Ge6SiC (space group R3m, No. 160), -0.5% strain applied along the [0001] axis by r2SCAN meta-GGA → mean transverse strain ε_trans 0.080 %
Pt2Si (platinum silicide) (space group I4/mmm, No. 139), +1% strain applied along the [001] axis by r2SCAN meta-GGA → mean transverse strain ε_trans -0.294 %
C38-type MnAlGe, +2% strain applied along the [001] axis by r2SCAN meta-GGA → mean transverse strain ε_trans -0.448 %
NiAs-type NbS, -1% strain applied along the [1-100] axis by r2SCAN meta-GGA → mean transverse strain ε_trans 0.327 %
Zr2VAl3 (space group R-3m), +2.4% uniaxial strain along [0001] by r2SCAN meta-GGA → mean transverse strain ε_trans -0.472 %
BeZnSe2 (beryllium zinc selenide) (space group P-4m2, No. 115), +1% strain applied along the [001] axis by r2SCAN meta-GGA → mean transverse strain ε_trans -0.324 %
ScZnAlO4 (scandium zinc aluminum oxide) (space group R3m, No. 160), +2.4% strain applied along the [0001] axis by r2SCAN meta-GGA → mean transverse strain ε_trans -0.687 %
SrPd2In (space group P63/mmc), -0.5% uniaxial strain along [11-20] by r2SCAN meta-GGA → mean transverse strain ε_trans 0.183 %